Computed values

cleavage of Si2Cl6* to 2 SiCl3* on Co/Si-terminated CoSi(100) at 3.4 CO nm⁻² precoverage, periodic surface cell of 1.17 square nanometres
functional: rev-vdW-DF2
remark: this method missed its lab check on clean surfaces' barriers; any barrier to entering the layer is left out; only an estimate, as no saddle converged
energy of the transition state relative to the gas-phase reactant: -0.27 eV

atomic F adsorbed on Al-terminated Ni2Al3(10-11)
functional: detailed balance with unit sticking on optB88-vdW//rev-vdW-DF2
remark: the same calculation in rev-vdW-DF2 missed its lab check on binding energies
log10 of the desorption rate constant in s⁻¹ (200 °C): -48.9
log10 of the desorption rate constant in s⁻¹ (300 °C): -37.8
log10 of the desorption rate constant in s⁻¹ (400 °C): -30.0

clean GaAs(001) with the β2(2×4) reconstruction, reaction CBr4(g) → CBr3* + Br* (dissociative adsorption) at the two atoms of one dimer (bare As and bare As), dimer in the top layer, surface cell of 2.55 nm²
functional: r²SCAN+rVV10
remark: not checked against measurements; the adsorbed state is at another site
adsorption energy before reaction (negative if bound): -0.78 eV

Co adatom on Zr(0001)
functional: RPBE
remark: the same calculation in r2SCAN+rVV10 missed its lab check on barriers; the adatom is metastable, as it's lower once it enters or rearranges the surface; the program warned about an electronic state; functionals disagree on its spin; the slab's magnetism may be an artefact
hopping diffusion barrier in the easiest direction: 0.312 eV

O vacancy near the interface of orthorhombic Hf0.5Zr0.5O2(100) on amorphous Al2O3, 1.3 Å into the amorphous Al2O3 from interface 1, total charge 0, reaction: the O vacancy + H2 → 2 H on its cations
functional: HSE
remark: one path at one site in one model; the reactants have a lower arrangement; not checked against measurements
forward barrier: 0.14 eV
reaction energy (final less initial state): -2.03 eV

bare Ti(0001), ordered monolayer of the phosphonic acid C4H11O3P (R-PO(OH)2 → RPO3H* + ½ H2, R = butyl), 3.37 molecules per nm², 1 per cell
functional: optB88-vdW on rev-vdW-DF2 geometries
remark: this kind of calculation missed its lab check; r2SCAN+rVV10's magnetism here may be an artefact; such changes were mostly too negative; noisy by about 0.05 eV; a packing that reacted further is lower, so the layer may not last; without spin, though the layer may be magnetic
change in work function on coating: -1.88 eV

TiBr4 adsorbed on Al-terminated γ-TiAl(110) precovered with 7.3 Br per nm², 1.37 nm² cell
functional: rev-vdW-DF2
remark: the surface itself rearranges; an adsorbed state may be short-lived; the layer has a lower arrangement that the search missed; may include a further rebuilding of the surface
net Bader charge on the adsorbate: -0.17 e
work function change on adsorption: -0.24 eV
highest harmonic wavenumber of the adsorbate: 381 cm-1

GaSb in F-43m, in tension along [111], other stresses relaxed
functional: r²SCAN
distance between the Ga-Sb neighbours that the load stretches most (at 0% tensile strain): 2.657 Å
distance between the Ga-Sb neighbours that the load stretches most (at 1% tensile strain): 2.672 Å
distance between the Ga-Sb neighbours that the load stretches most (at 2.5% tensile strain): 2.697 Å
distance between the Ga-Sb neighbours that the load stretches most (at 5% tensile strain): 2.745 Å
distance between the Ga-Sb neighbours that the load stretches most (at 7.5% tensile strain): 2.798 Å
distance between the Ga-Sb neighbours that the load stretches most (at 10% tensile strain): 2.858 Å

homogeneous gas reaction Nb(CH3)3Cl2 + OH → Nb(CH2)(CH3)2Cl2 + H2O (abstraction route)
functional: PBE0-D3(BJ)//ωB97X-D3(BJ)
remark: the same calculation in ωB97M-V missed its lab check on activation energies
activation enthalpy at 298 K (from separated reactants, doublet path): -18.5 kJ/mol

additional titanium atom in the amorphous Si3N4 matrix, E_F = E_CBM − E_g/2
functional: PBEsol on r²SCAN geometries
remark: not checked against measurements; a learned potential made the glass; no lower charge was tried; the guest binds to a flaw of the glass in some cells
most stable charge state: 0.00 e

hydrolytic cleavage of the germanium–silicon bond of the SiGe model compound GeH3-SiH3 facilitated by aqueous NH3, 3 extra explicit H2O, [etchant] = 1 M, direct route, no adduct
functional: LC-ωPBE-D3(BJ)/SMD//B3LYP-D4
remark: this method missed its lab check; no saddle was found, so a constrained structure stands in for it
Gibbs energy of the first transition state relative to the separated reactants (Ge-O forms, Ge-Si breaks and H transfer, 25 °C): 161.4 kJ/mol

amorphous In-Zn oxide (In:Zn = 1:2), O atom (bonded to 2 In and 2 Zn; 3.01 Å from the defect) at an O vacancy (charge +2; the missing O was bonded to 2 In and 2 Zn; nearest metals Zn at 2.2 Å, In at 2.5 Å, In at 2.6 Å, Zn at 2.7 Å and Zn at 3.1 Å)
functional: r²SCAN
remark: such values missed their lab check; a learned potential made the glass; the sign means little, as η is near 1
quadrupole coupling C_Q of ¹⁷O: -3.67 MHz
field-gradient asymmetry η: 0.90

Al2SSe2 monolayer, α-In2Se3 structure, sulfur-aluminum-selenium-aluminum-selenium from the bottom, polar form = the one with the fourfold metal at the bottom, this one polar too but AbBaC-stacked, with the cell kept at the polar form's
functional: GGA-PBEsol
remark: not checked against measurements
energy relative to the polar form: -3.69 meV per 5-atom cell

amorphous In-Zn oxide (In:Zn = 2:1), O atom (bonded to 4 In; 2.93 Å from the defect) at an O vacancy holding one H (charge -1; as H on metal; the missing O was bonded to 3 In; nearest metals In at 1.7 Å, In at 2.3 Å, In at 2.5 Å, In at 3.0 Å and In at 3.0 Å)
functional: r²SCAN
remark: not checked against measurements; a learned potential made the glass; the structure isn't a minimum in HSE06; it may ionize in a larger cell; metals trap two of the electrons, and in HSE06 such forms are almost never as stable as charge +1; without the cell's charged background, about 0.2 eV higher per unit of positive charge; with the core hole its sign may differ
initial-state O 1s binding-energy shift (relative to its element's mean in the defect-free film): 0.05 eV
initial-state O 1s binding-energy shift (relative to the same atom without the defect): -0.09 eV

a-GaZnO (Ga:Zn = 5:1), O atom (bonded to 3 Ga; 2.25 Å from the defect) at interstitial H (charge -1; as a hydroxyl; nearest metals Ga at 2.4 Å, Ga at 2.5 Å, Ga at 2.8 Å, Ga at 3.0 Å and Ga at 3.2 Å)
functional: r²SCAN
remark: not checked against measurements; a learned potential made the glass; metals trap two of the electrons; includes a lasting rearrangement of the glass; without the cell's charged background, about 0.2 eV higher per unit of positive charge; with the core hole its sign may differ
initial-state O 1s binding-energy shift (relative to its element's mean in the defect-free film): -0.76 eV
initial-state O 1s binding-energy shift (relative to the same atom without the defect): -0.25 eV

a-InGaO (In:Ga = 1:5), O atom (bonded to 1 In and 2 Ga; 3.03 Å from the defect) at an O vacancy holding one H (charge -1; as H on metal; the missing O was bonded to 1 In and 2 Ga; nearest metals Ga at 1.8 Å, In at 2.1 Å, Ga at 2.1 Å, Ga at 3.4 Å and Ga at 3.6 Å)
functional: r²SCAN
remark: not checked against measurements; a learned potential made the glass; metals trap two of the electrons, and in HSE06 such forms are almost never as stable as charge +1; without the cell's charged background, about 0.2 eV higher per unit of positive charge; with the core hole its sign may differ
initial-state O 1s binding-energy shift (relative to its element's mean in the defect-free film): -0.03 eV
initial-state O 1s binding-energy shift (relative to the same atom without the defect): -0.10 eV

monoclinic ZrO2 in P2_1/c, Ca substituting for Zr, charge -1, spin 1/2, about C1 symmetry, nucleus: Zr with 7 O at 2.04 to 2.24 Å, 2.12 Å from the atom with the most spin
functional: DD-PBE0 on HSE06 geometries
remark: this charge is never the stable one
quadrupole coupling eQVzz/h of ⁹¹Zr: -10.2 MHz
net spin on the atom (in its Voronoi cell): -0.016 electrons

gaseous V(NtBu)H3, name: (tert-butylimido)trihydridovanadium
functional: binary-encounter-Bethe (BEB) theory on Hartree-Fock orbitals with an ωB97M-V threshold
remark: not checked against measurements; its ionization threshold is unsure
peak total electron-impact ionization cross section: 16.9 Å²
electron energy at the peak of the ionization cross section: 77 eV

elementary step CH2ICH* + * → CH2CH* + I* on W(110)
functional: rev-vdW-DF2
remark: the saddle is mainly another motion than the bond's breaking
C-I distance in the transition state (breaking bond): 2.26 Å
magnitude of the transition state's imaginary frequency (rigid slab): 22 cm-1
net Bader charge on the adsorbate in the transition state: -0.82 e
zero-point correction to the forward barrier: -0.01 eV

one Cr atom on free-standing monolayer 1H-MoS2 with one S vacancy in the top face, under 4% biaxial tensile strain
functional: RPBE on r²SCAN+rVV10 geometries
remark: the same calculation in r2SCAN+rVV10 missed its lab check; the top is a crossing of two electronic states
energy relative to the free atom (at the transition state for passing through): 0.04 eV
energy relative to an adatom on the pristine sheet (at the transition state for passing through): 1.23 eV

reaction Hf(NH3)Cp2Cl2* → Hf(NH2)Cp2Cl2* + H* on Hf/N-terminated HfN(100)
functional: harmonic transition-state theory on RPBE//rev-vdW-DF2
remark: the barrier may be far too high, as the path may not begin at the reactant's lowest pose; only an estimate, as no saddle converged
log10 of the forward rate constant in s⁻¹ (200 °C): 3.8
log10 of the forward rate constant in s⁻¹ (300 °C): 5.4
log10 of the forward rate constant in s⁻¹ (400 °C): 6.5

formation of NiCl* and Cl* from NiCl2* on the Ni/Si-terminated NiSi(111) slab with H preadsorbed at an areal density of 2.6 nm⁻², periodic surface cell of 1.16 square nanometres
functional: harmonic transition-state theory on RPBE//rev-vdW-DF2
remark: the layer rearranges into a higher form than its reference, and a lower one may exist; it may split as it lands
log10 of the forward rate constant in s⁻¹ (200 °C): 7.3
log10 of the forward rate constant in s⁻¹ (300 °C): 8.2
log10 of the forward rate constant in s⁻¹ (400 °C): 8.9

α-cristobalite SiO2(101) with a single-silanol density of 4.9 nm⁻², reaction O-SiH2(SiH3)* + NH3 → O-SiH2(NH2)* + SiH4 (co-reactant's ligand exchange; following O-H* + Si3H8 → O-SiH2(SiH3)* + SiH4; the grafted Si is bonded to one O of the surface), computational cell spanning 1.63 nm^2
functional: r²SCAN+rVV10
zero-point correction to the activation barrier (from the adsorbed state): -0.03 eV
zero-point correction to the transition-state energy (relative to the separated reactants): 0.07 eV
zero-point correction to the adsorption energy before reaction: 0.09 eV
zero-point correction to the reaction energy (from the separated reactants to the separated products): -0.04 eV

cleavage of CH3NCH2CH(CH3)O* into CH3CHCH2NCH3* and O* on the Al/Cu-terminated (101) surface of θ-phase CuAl2
functional: harmonic transition-state theory on RPBE//rev-vdW-DF2
log10 of the forward rate constant in s⁻¹ (200 °C): 2.1
log10 of the forward rate constant in s⁻¹ (300 °C): 4.1
log10 of the forward rate constant in s⁻¹ (400 °C): 5.5

substitutional Mo on W sites at the (103)[010] symmetric tilt grain boundary of C11b-WSi2, area per solute atom of 1.00 nm²
functional: RPBE
remark: not checked against measurements
segregation energy from a substitutional site in bulk WSi2 (negative if bound) (most stable site): -0.03 eV

amorphous multicomponent oxide with In, Ga and Zn cations in a mole ratio of 1:4:1, Ga atom (bonded to 5 O; 2.57 Å from the defect) at an O vacancy (charge 0; the missing O was bonded to 1 In, 1 Ga and 1 Zn; nearest metals In at 2.3 Å, Zn at 2.3 Å, Ga at 2.6 Å, Ga at 2.6 Å and Zn at 3.2 Å)
functional: HSE06 on r²SCAN geometries
remark: such values missed their lab check; a learned potential made the glass; it may ionize in a larger cell; includes a lasting rearrangement of the glass
quadrupole coupling C_Q of ⁷¹Ga: -24.5 MHz

Ge(111), with one H on each top Ge atom, recoil ejection of H from the surface, kick along the outward normal to the H atom, which has 1 H-Ge bond to the surface and is outermost, 1.25 nm² cell at 0 K, one trajectory after a recoil of 3.255 eV
functional: r²SCAN molecular dynamics
force pulling the H back (at 2.29 fs): 2.66 eV/Å
force pulling the H back (at 5.38 fs): 2.06 eV/Å
force pulling the H back (at 10.11 fs): 0.64 eV/Å
force pulling the H back (at 15.75 fs): 0.30 eV/Å

Sc,V-codoped polar orthorhombic Hf0.5Zr0.5O2 (Pca2₁) with 9.38% Sc and 9.38% V on the cation sites, 0 GPa, one Hf13Zr13Sc3V3O64 quasirandom supercell, spatially uniform +P to −P switching, tetragonal pathway
functional: LDA
remark: not checked against measurements
switching barrier: 37.5 meV per formula unit
energy of the reversed state relative to the start, with the dopants left in place: 3.5 meV per formula unit
spontaneous polarization (half the charge switched along c): 49.9 μC/cm²

reaction SiF3-SiH(SiH3)2 + HF (Si-Si cleavage, aqueous, Si cluster model), extra explicit waters: 3, etchant: 1 M, mechanism: associative
functional: LC-ωPBE-D3(BJ)/SMD//B3LYP-D4
remark: this method missed its lab check
Gibbs energy of the reactant complex relative to the separated reactants (25 °C): 23.1 kJ/mol
Gibbs energy of the first transition state relative to the separated reactants (Si-F forms and H transfer, 25 °C): 31.7 kJ/mol
Gibbs energy of the first intermediate relative to the separated reactants (adduct, 25 °C): 1.5 kJ/mol
Gibbs energy of the second transition state relative to the separated reactants (Si-Si breaks, 25 °C): 103.6 kJ/mol
Gibbs energy of the second intermediate relative to the separated reactants (with the bond broken and a new group on the center, 25 °C): 96.0 kJ/mol
Gibbs energy of the product complex relative to the separated reactants (25 °C): -78.2 kJ/mol

a-GaZnO (Ga:Zn = 1:2), Zn atom (bonded to 5 O; 2.71 Å from the defect) at interstitial H (charge +1; as a hydroxyl; nearest metals Zn at 2.3 Å, Zn at 2.4 Å, Ga at 2.6 Å, Zn at 2.7 Å and Zn at 3.1 Å)
functional: LAK on r²SCAN geometries
remark: such values missed their lab check; a learned potential made the glass; includes a lasting rearrangement of the glass; the sign means little, as η is near 1
quadrupole coupling C_Q of ⁶⁷Zn: 8.1 MHz

amorphous SiO2 film on a β-Ga2O3(-201) substrate, Ga atom (bonded to 4 O at 1.78 to 2.08 Å; 4.5 Å from the defect's centre; 1.2 Å into the β-Ga2O3 from the interface) at interstitial H (charge +1; 0.3 Å into the β-Ga2O3 from the interface) in a stack
functional: HSE
remark: one small model of the interface; a lower structure may be missing
intrinsic-atomic-orbital (IAO) charge of Ga (ground state): 1.16 e

amorphous In-Zn oxide (In:Zn = 1:5), O atom (bonded to 4 Zn; 2.91 Å from the defect) at interstitial H (charge -1; as H on metal; nearest metals Zn at 1.7 Å, In at 1.9 Å, In at 2.8 Å, Zn at 2.8 Å and Zn at 2.9 Å)
functional: r²SCAN
remark: not checked against measurements; a learned potential made the glass; usually not the lowest form at this charge; without the cell's charged background, about 0.2 eV higher per unit of positive charge; with the core hole its sign may differ
initial-state O 1s binding-energy shift (relative to its element's mean in the defect-free film): 0.06 eV
initial-state O 1s binding-energy shift (relative to the same atom without the defect): -0.03 eV